[r²SCAN] nitrogen substituting for oxygen in amorphous indium gallium zinc oxide (In:Ga:Zn = 3:2:1), O site originally coordinated by two Ga at 1.85 and 1.97 Å and two In at 2.25 and 2.63 Å (remark: a learned potential made the glass; not checked against measurements, and a related check on crystals missed; a single hole may be bound too weakly; one site in one model; includes a lasting rearrangement of the glass): (0/-) defect level below the bottom of the conduction band = 1.04 eV, (0/-) defect level above the top of the valence band = 0.41 eV
[r²SCAN] missing oxygen atom in amorphous In-Ga-Zn oxide with In, Ga and Zn in the atomic ratio 2:1:1, Fermi level at the conduction band edge, relative to ½O2 (remark: a learned potential made the glass; not checked against measurements): standard deviation among samples of the sum E_f(most stable site) + long-range Em, charge +2 = 0.21 eV
[r2SCAN-D4//ωB97X-D3(BJ)] gas-phase dissociative electron attachment e⁻ + Si(OMe)4 → Si(OMe)3⁻ + OCH3 (remark: not checked against measurements): thermochemical reaction threshold ΔE(0 K) = 3.73 eV
[r²SCAN] B4 Al0.75Sc0.25N with 8.33% P occupancy of the anion site, zero stress, one Al36Sc12P4N44 special quasirandom structure (SQS), single-domain (remark: not checked against measurements): e33 = 2.12 C m⁻², e31 = -0.59 C m⁻², e15 = -0.20 C m⁻², substrate-clamped piezoelectric coefficient (e31,f) = -1.51 C m⁻²